Calculated properties

Within hybrid DFT (HSE06), S_{W}^0 in 2H-S2W (24 atoms per supercell) is found to have a calculated E_LUMO − E_HOMO of 0.631 eV.

V_{Sb}^0 (next to 3 Se and 3 Te) in Sb2Se2Te in R3m (35 atoms per supercell) was studied in rev-vdW-DF2, where its calculated E_LUMO − E_HOMO equals 0.000 eV.

V_{Rb}^0 in CsI6RbSn in F-43m (36 atoms per supercell) was studied in DFT-PBEsol, where its calculated E_LUMO − E_HOMO equals 0.000 eV.

Within DFT (LDA), Si_{Al} (next to 3 As and 1 Sb) in Al2AsSb in R3m (substitution level 1/14) is found to have a calculated E_LUMO − E_HOMO of 0.000 eV.